Simulation summary

crystal; symmetry; measured; functional; G-modulus [GPa]; elastic modulus [GPa]
o'-diphosphorus pentoxide; #62; P2O5 (amorphous): shear modulus = 12.1 GPa, Young's modulus = 31.4 GPa; r²SCAN; 40; 93
TlGeTeO6; #149; -; r²SCAN+rVV10; 40; 106
Sc2Ru3Sn2; I4/mmm; -; r²SCAN; 67; 174
Ti6O7; #152; -; r²SCAN; 104; 269